Computed values

Q: What does PBE give for AuAg2Sn (P3m1)?
A: The average electron speed at the Fermi level is 10.76 10⁵ m/s, the isotropically averaged Drude plasma energy is 8.110 eV, the ω_p (basal plane) is 8.531 eV, the ω_p ∥ c is 7.194 eV, the orientation-averaged ρλ product is 9.592 10⁻¹⁶ Ω m² and the (ρλ)_ab is 8.537 10⁻¹⁶ Ω m².

Q: What does PBE give for Ag2InSn (Cmmm, #65) ((010) plane strained biaxially by +1%)?
A: The average electron speed at the Fermi level is 10.75 10⁵ m/s, the E_strain is 0.335 meV per atom and the average in-plane stress (tensile positive) is 0.878 GPa.

Q: What does LDA give for CdI2-type platinum diselenide (remark: doubtful)?
A: The average electron speed at the Fermi level is 4.011 10⁵ m/s.

Task: estimate the PBEsol result for manganese(II) oxide (P42/mmc, #131) (remark: not the ground state).
Answer: average electron speed at the Fermi level 2.530 10⁵ m/s and largest local spin magnetic moment μ_spin 2.697 μ_B
Measurements on MnO (rock-salt, Fm-3m) find an ordered moment of 4.7 μB (for Mn).

Task: estimate the PW91 result for NiAl2 (P-3m1, #164) (remark: doubtful).
Answer: average electron speed at the Fermi level 5.790 10⁵ m/s

Task: estimate the PBE result for MnFeSe2 (P-3m1, #164) (-0.8% uniaxial deformation along [0001]).
Answer: average electron speed at the Fermi level 2.915 10⁵ m/s, largest local spin magnetic moment μ_spin 3.700 μ_B, E_strain 0.390 meV per atom and uniaxial stress σ (positive in tension) -0.853 GPa

Task: estimate the PBE result for ordered EuS0.5Te0.5 (P4/mmm, #123) (-2% uniaxial deformation along [001]).
Answer: average electron speed at the Fermi level 1.325 10⁵ m/s, largest local spin magnetic moment μ_spin 6.598 μ_B, E_strain 4.861 meV per atom and uniaxial stress σ (positive in tension) -2.416 GPa

Task: estimate the PBE+SOC result for rock-salt silver fluoride.
Answer: average electron speed at the Fermi level 2.065 10⁵ m/s